Formula  Symmetry  System  Method  Remark  Result
Y₃Ir₂In₄  P6̄  neutral Ir on the Y site (IrY), 27-atom simulation cell, with respect to the elemental phases  hybrid DFT (HSE06)  doubtful: it includes the strain energy of another functional's geometry  E_f 3.34 eV
AuAl  P4/nmm  (110) face, 10.0 Å thick layer  DFT (r2SCAN)  -  work function 4.53 eV
Hg₂B₂₃P₁₀As₁₀Sb₅  P1  middle dopant–dopant configuration  DFT (r2SCAN)  -  shortest Hg–Hg distance 3.954 Å
GdNiO3  R-3c  Sr substituting for Gd, 1 in 8  TM  doubtful  mean density of states in a window of roughly ±0.4 eV centred on EF 0.157 states/eV per atom; spin polarisation in the vicinity of the Fermi level 33.28 %; total spin moment per cell 13.97 μB; largest on-site spin moment 6.758 μB
Sc₆AlN₇  Immm  -  DFT (r2SCAN)  -  calculated max. energy gap near EF 0.530 eV; calculated HOMO-LUMO gap 0.530 eV
Hf3TiS8  R-3m  -  HSE06+D3  -  calculated bandgap energy 1.41 eV
1T-titanium diselenide  P3̄m1  Lu on the Ti site (LuTi), doped with 11.1% lutetium  r2SCAN+D3(BJ)  -  mean density of states in a window of roughly ±0.4 eV centred on EF 0.195 states/eV per atom
Ga₂Sn₂Bi  I4/mmm  (101) face, 7.5 Å thick layer  DFT-LDA  doubtful: it includes the strain energy of another functional's geometry  surface energy per unit area 0.44 J m-2
Ti₅C₃P₂  R3̄m  O on the C site (OC) (site 1 of 2), substitution level 1/12  r2SCAN+D3(BJ)-ATM  -  mean density of states in a window of roughly ±0.4 eV centred on EF 0.373 states/eV per atom
W₃Se₅S  Cm  -  MACE-MPA-0+D3(BJ) (machine-learned potential)  -  formation energy from the elements -0.65 eV per atom
chalcopyrite BeGeN₂  -  (110) face, 4.4 Å thick layer  DFT-LDA  -  VBM depth below vacuum 5.74 eV
CdSiP2  I-42d  Mn substituting for Si, 1 in 10  DFT (r2SCAN)  doubtful  substitution energy 1.02 eV
MgLaCuGa  F4̄3m  Pb on the Mg site (PbMg), substitution level 1/8  DFT (PBEsol)  -  mean density of states in a window of roughly ±0.4 eV centred on EF 0.443 states/eV per atom
Ba₃Sc₂O₇  I4/mmm  neutral Ba vacancy (VBa) (9-fold site), supercell of 60 atoms  r2SCAN+SOC  doubtful: a missing or small moment may come from starting with too little spin, or none  mean density of states in a window of roughly ±0.4 eV centred on EF 1.010 states/eV per atom
Ba₂SiO₄ (barium orthosilicate)  P2₁/m  (010) face, 11.4 Å thick layer  DFT (r2SCAN)  -  surface energy per unit area 0.63 J m-2
Mn4CoNi15  P4/mmm  -  r2SCAN+rVV10  -  mean density of states in a window of roughly ±0.4 eV centred on EF 0.679 states/eV per atom; spin polarisation in the vicinity of the Fermi level -45.96 %; largest on-site spin moment 3.648 μB
Ta2W2S7Se  Cm  sheet, 1 layer  DFT (r2SCAN)  doubtful  VBM depth below vacuum 5.89 eV
NaLiMnBr₂Cl₂  Pm  -  hybrid DFT (HSE06)  -  calculated bandgap energy 4.71 eV
K₂VFCl₄  P4/mmm  Hf on the vanadium site (Hf_V), substitution level 1/4  DFT (PBEsol)  doubtful: two programs disagree under PBEsol  substitution energy -3.02 eV
MgScPtAu  F4̄3m  (110) face, 11.5 Å thick layer  MS0  -  mean density of states in a window of roughly ±0.2 eV centred on EF 0.562 states/eV per atom
In4Ga4P3As5  Pm  C substituting for As (site 3 of 5), 1 in 10  DFT-LDA  doubtful: it includes the strain energy of another functional's geometry  substitution energy 2.75 eV
La2Rh3Ge  P63/mmc  -  DFT (PBEsol)  without LO-TO splitting  maximum zone-center phonon frequency (no LO-TO splitting) 230 cm⁻¹
P (phosphorus)  P3̄m1  two-dimensional crystal, 1 ML  DFT-LDA  -  electron affinity χ 4.46 eV
AgBiTe₂ (silver bismuth telluride)  R3̄m  -  N12  -  mean density of states in a window of roughly ±0.4 eV centred on EF 0.212 states/eV per atom
Ca₄RhAg₃  R3̄m  (101̄0) face, 4.4 Å thick layer  DFT (r2SCAN)  -  average distance from each atom to its closest neighbor 2.834 Å; film thickness t from the outermost nuclear positions 4.233 Å; minimum interatomic distance 2.692 Å
Ag₃P₁₁  Cm  Pt on the Ag site (PtAg) (site 3 of 3), substitution level 1/6  hybrid DFT (HSE06)  -  calculated max. energy gap near EF 1.046 eV; calculated HOMO-LUMO gap 0.000 eV
In₂Au₄BiSb  Pmm2  -  PET-OMat-S (machine-learned potential)  -  excess enthalpy over a mechanical mixture of Pmma InAu₂Bi and Pmma InAu₂Sb -2.688 meV per atom
Ti₂TaSiGe₅  C2  -  PBEsol+DMFT  -  largest long-lived d-shell local moment in the paramagnetic state 0.067 μB; largest instantaneous d-shell magnetic moment 1.631 μB; quasiparticle mass enhancement 1/Z 1.080
Zr₂Pd₂InBi  I4̄2d  -  DFT (PBEsol)  -  formation energy from the elements -0.64 eV per atom
MgYAuCu  F4̄3m  Pd on the Au site (PdAu), substitution level 1/8  DFT (PBEsol)  -  mean density of states in a window of roughly ±0.4 eV centred on EF 0.595 states/eV per atom
Al (aluminum)  P4₁32  (001) face, 5.2 Å thick layer  hybrid DFT (HSE06)  -  mean density of states in a window of roughly ±0.2 eV centred on EF 0.316 states/eV per atom
Ti3FeS6  P-31c  neutral Fe vacancy, 40-atom cell, from the pure elements  r2SCAN+rVV10  doubtful: it includes the strain energy of another functional's geometry  E_f 0.96 eV